Computed values

compound, space group, system, functional, lowest Γ-point phonon frequency excluding acoustic modes (imaginary reported as negative) [cm^-1]
Fe₆AlGaSi₄, I4/mmm, "+3% uniaxial strain along [001], other dimensions held", PET-MAD-S 1.6 (machine-learned potential), 154.6